Computed values

gaseous IrMeCl2⁻, doublet, anion of: dichloro(methyl)iridium; ωB97X-D3(BJ); iridium–carbon distance: 2.009 Å; distance from the iridium centre to a ligand chlorine atom: 2.286 Å; minimum C-Ir-Cl angle: 93 degrees; ∠(C–Ir–Cl)_max: 94 degrees; Cl–Ir–Cl interatomic angle: 173 degrees
product complex of the gas-phase ligand exchange Ir(EtCp)(chd) + Al(CH3)3 → Ir(CH3)(chd) + Al(EtCp)(CH3)2, singlet; chd: 1,3-cyclohexadiene; ωB97X-D3(BJ); r_Ir–C (bond cleaved in the reaction): 2.29 Å; Ir–C Mayer BO (bond cleaved in the reaction): 0.89; r_Al–C (bond cleaved in the reaction): 2.79 Å; Al–C Mayer BO (bond cleaved in the reaction): 0.11; r_Ir–C (bond formed during the reaction): 2.08 Å; MBO of the Ir–C bond that forms in the reaction: 0.97
product complex of the gas-phase protolysis IrCp(CO)2 + CH3OH → Ir(CH3O)(CO)2 + CpH, calculated as a singlet; ωB97X-D3(BJ); r_Ir–C (bond cleaved in the reaction): 2.29 Å; Ir–C Mayer BO (bond cleaved in the reaction): 0.83; r_H–O (bond cleaved in the reaction): 4.58 Å; H–O Mayer BO (bond cleaved in the reaction): 0.00; r_Ir–O (bond formed during the reaction): 1.98 Å; MBO of the Ir–O bond that forms in the reaction: 0.66
gas-phase silylation Ir(MeCp)(cod) + SiH4 → Ir(SiH3)(cod) + MeCpH, MeCpH: 1-methylcyclopentadiene, cod: 1,5-cyclooctadiene; ωB97X-D3(BJ); Ir–C interatomic distance for the bond that reacts in the first reactant: 2.20 Å; Ir–C Mayer bond order in the first reactant (reacting bond): 1.95; first reactant's Hirshfeld charge on iridium: 0.19 e; r(H-Si) for the reacting bond of reactant 2: 1.48 Å; Mayer bond order in reactant 2 of the H–Si bond involved in the reaction: 0.96
reactant complex of the gas-phase protolysis Ir(C2H4)2Cp + HCOOH → Ir(C2H4)2(HCOO) + CpH, calculated as a singlet; ωB97X-D3(BJ); r_Ir–C (bond cleaved in the reaction): 2.19 Å; Ir–C Mayer BO (bond cleaved in the reaction): 2.01; r_H–O (bond cleaved in the reaction): 0.99 Å; H–O Mayer BO (bond cleaved in the reaction): 0.86; r_Ir–O (bond formed during the reaction): 3.49 Å; MBO of the Ir–O bond that forms in the reaction: 0.00
gaseous IrCp2⁺, singlet, cation of: bis(cyclopentadienyl)iridium; ωB97X-D3(BJ); distance from the iridium centre to a ligand carbon atom: 2.178 Å; ∠Cp–Ir–Cp: 180 degrees
reactant complex of the gas-phase protolysis Ir(EtCp)(chd) + HCOOH → Ir(HCOO)(chd) + EtCpH, singlet; EtCpH: 1-ethylcyclopentadiene, chd: 1,3-cyclohexadiene; ωB97X-D3(BJ); r_Ir–C (bond cleaved in the reaction): 2.19 Å; Ir–C Mayer BO (bond cleaved in the reaction): 2.09; r_H–O (bond cleaved in the reaction): 0.99 Å; H–O Mayer BO (bond cleaved in the reaction): 0.88; r_Ir–O (bond formed during the reaction): 3.52 Å; MBO of the Ir–O bond that forms in the reaction: 0.00
the gas-phase protolysis Ir(CH2CHCH2)(CO)3 + HCOOH → Ir(HCOO)(CO)3 + CH3CHCH2; ωB97X-D3(BJ); Ir–C interatomic distance for the bond that reacts in the first reactant: 2.13 Å; Ir–C Mayer bond order in the first reactant (reacting bond): 1.79; first reactant's Hirshfeld charge on iridium: 0.07 e; r(H-O) for the reacting bond of reactant 2: 0.97 Å; Mayer bond order in reactant 2 of the H–O bond involved in the reaction: 0.95
gaseous IrMeCl2⁺, quartet, cation of: dichloro(methyl)iridium; ωB97X-D3(BJ) (remark: a ground state's spin is unsure); iridium–carbon distance: 2.046 Å; distance from the iridium centre to a ligand chlorine atom: 2.155 Å; C–Ir–Cl angle: 99 degrees; Cl–Ir–Cl interatomic angle: 159 degrees
transition state of the gas-phase protolysis Ir(EtCp)(chd) + N2H4 → Ir(NH2NH)(chd) + EtCpH, singlet path; EtCpH: 1-ethylcyclopentadiene, chd: 1,3-cyclohexadiene; ωB97X-D3(BJ); breaking iridium–carbon bond distance: 2.24 Å; bond order (Mayer) of the Ir–C bond undergoing cleavage: 1.11; breaking hydrogen–nitrogen bond distance: 1.38 Å; bond order (Mayer) of the H–N bond undergoing cleavage: 0.35; distance between the Ir and N atoms of the bond being made: 2.06 Å; Mayer bond order between the bond-forming Ir and N atoms: 0.70
gas-phase protolysis Ir(EtCp)(chd) + HCl → Ir(chd)Cl + EtCpH, EtCpH: 1-ethylcyclopentadiene, chd: 1,3-cyclohexadiene; ωB97X-D3(BJ); Ir–C interatomic distance for the bond that reacts in the first reactant: 2.19 Å; Ir–C Mayer bond order in the first reactant (reacting bond): 2.12; first reactant's Hirshfeld charge on iridium: 0.15 e; r(H-Cl) for the reacting bond of reactant 2: 1.28 Å; Mayer bond order in reactant 2 of the H–Cl bond involved in the reaction: 0.99
gas-phase ligand exchange Ir(CH2CHCHCH2)Cp + AlH3 → IrH(CH2CHCHCH2) + AlH2Cp; ωB97X-D3(BJ); Ir–C interatomic distance for the bond that reacts in the first reactant: 2.19 Å; Ir–C Mayer bond order in the first reactant (reacting bond): 2.16; first reactant's Hirshfeld charge on iridium: 0.15 e; r(Al-H) for the reacting bond of reactant 2: 1.59 Å; Mayer bond order in reactant 2 of the Al–H bond involved in the reaction: 0.95; Al Hirshfeld charge (reactant 2): 0.49 e